Within PBEsol ΔSCF on r²SCAN+rVV10 geometries, a C atom (in C7H11Ru; bonded to 2 H, C and Ru; one of 2 alike) of the adsorbed product of the step O-H* + Ru(EtCp)(dmpd) → O-Ru(dmpd)* + EtCpH (dmpd = 2,4-dimethylpentadienyl) on (101)-oriented α-cristobalite SiO2 with a single-silanol surface concentration of 4.9 × 10¹⁴ cm⁻² (adsorbate coverage of 0.61 per nm²) (remark: not checked against measurements; the product may have lower forms) is found to have a core-level C 1s binding-energy shift (relative to C bonded to 2 H, C and Ru in gaseous Ru(EtCp)(dmpd)) of 0.60 eV.
Within HSE06 ΔSCF on r²SCAN geometries, the nitrogen-carbon pair (N_O–C_O) in alpha-alumina [R-3c] (charge -1, atom: C with 1 N at 1.85 Å and 4 Al at 1.90 to 2.08 Å, part of the defect) (remark: such values missed their lab check) is found to have a C 1s core-level binding energy shift relative to substitutional C on the Al site in charge state +1 of -10.96 eV.